compound & symmetry & case & theory & remark & result \\
\hline
Pb$_{3}$Zr$_{2}$TiO$_{9}$ & Amm2, orthorhombic & neutral zirconium-site vacancy (VZr), 30-atom cell & optB88-vdW & - & calculated gap between filled and empty levels 1.182 eV \\
Mg6InSn & P4/mmm & Tl substituting for In, 1 in 8 & r²SCAN+SOC & doubtful: it includes the strain energy of another functional's geometry & substitution energy 0.2 eV \\
TaRuPd$_{2}$ & P4/mmm, tetragonal & - & optB88-vdW & - & density of states within about 0.4 eV of the Fermi level 0.676 states/eV per atom \\
ZnAs$_{2}$F$_{12}$ & P$\bar{1}$, triclinic & - & rVV10 & - & lowest optical phonon at the zone centre (negative if imaginary) 71.55 cm⁻¹ \\
Rh2ZnGe & P4/mmm & (110) surface, 4.2 Å film & GGA-PBEsol & - & surface energy 1.6 J/m² \\
Mg4ZrAg5 & P4/mmm & (110) surface, 8.9 Å film & r²SCAN+SOC & doubtful & density of states within about 0.2 eV of the Fermi level 0.572 states/eV per atom \\
GaAlS3 & R32 & neutral Al-on-Ga antisite, 40-atom cell & HSE & - & calculated widest gap near the Fermi level 2.397 eV; calculated gap between filled and empty levels 2.397 eV \\
MgBeGe$_{2}$P$_{3}$Sb & P1, triclinic & - & SevenNet-l3i5 (machine-learned potential) & - & volume 22 Å³ per atom \\
NbTi$_{5}$Si$_{6}$ & Immm, orthorhombic & silicon-site arsenic (AsSi) (site 1 of 3), 1 in 12 & WC & doubtful: it includes the strain energy of another functional's geometry & substitution energy 0.1 eV \\
In6BiSb2Se3 & C2/m & - & GGA-PBEsol & - & density 7.252 g/cm³; mean distance to the nearest neighbour 2.939 Å; lattice constant a 13.20 Å; lattice constant b 5.980 Å; lattice constant c 8.401 Å; β of the conventional cell 107.8 ° \\
Si3CGe2 & C2221 & B substituting for C, 1 in 4 & HSE & - & calculated widest gap near the Fermi level 0.551 eV; calculated gap between filled and empty levels 0.000 eV \\
Tl$_{4}$InI$_{5}$(010) surface & Immm, orthorhombic & 3.4 Å film & r²SCAN & - & electron affinity 2.5 eV \\
RuNiPt4 & Amm2 & - & r²SCAN & - & energy of formation 0.0 eV per atom \\
Ba$_{3}$Ag$_{8}$Ga$_{3}$ & P$\bar{1}$, triclinic & barium-site lanthanum (LaBa) (17-fold site), 1 in 6 & MS-PBEl & - & density of states within about 0.4 eV of the Fermi level 0.483 states/eV per atom \\
RhPtNiAl$_{3}$ & P4mm, tetragonal & neutral nitrogen interstitial ($\mathrm{N_{i}}$), 24-atom cell & r²SCAN+SOC & - & density of states within about 0.4 eV of the Fermi level 0.333 states/eV per atom \\
Na$_{2}$PuCl$_{6}$ & C2/m, monoclinic & - & PBEsol+SOC & - & net moment 0.4 μB per atom \\
Ga8Te3Se3S2 & Cm & neutral S vacancy (site 1 of 2), 32-atom cell & rVV10 & - & mean outward shift of the defect site's first shell of neighbours 0.222 Å; largest shift of a host atom 0.672 Å \\
Pb$_{2}$Sn$_{2}$S$_{3}$Se & R$\bar{3}$m, rhombohedral & lead-site gallium (GaPb), 1 in 8 & r²SCAN & - & calculated gap between filled and empty levels 0.000 eV \\
full-Heusler TiFe$_{2}$Si & - & - & GGA-PBEsol & - & longitudinal speed of sound in a polycrystal 8.129 km/s; transverse speed of sound in a polycrystal 4.762 km/s; elastic Debye temperature 703.9 K \\
LaRuRhAs$_{2}$ & I$\bar{4}$m2, tetragonal & - & GGA-PBEsol & - & density of states within about 0.4 eV of the Fermi level 0.597 states/eV per atom \\
Ti$_{2}$NbVO$_{8}$(010) surface & Imm2, orthorhombic & 9.8 Å film & LDA & doubtful: it includes the strain energy of another functional's geometry & surface energy 1.0 J/m² \\
Sc$_{6}$RuCo & I4/mmm, tetragonal & - & GGA-PBEsol & - & volume 20 Å³ per atom \\
Hf6CuTe2 & - & (10-10) film, about 13 Å thick (on the ordered crystal's own axes) & HSE & - & density of states within about 0.2 eV of the Fermi level 0.738 states/eV per atom \\
Nb$_{5}$Mo$_{4}$Ru & P4/mmm, tetragonal & - & HISS & - & density of states within about 0.2 eV of the Fermi level 0.425 states/eV per atom \\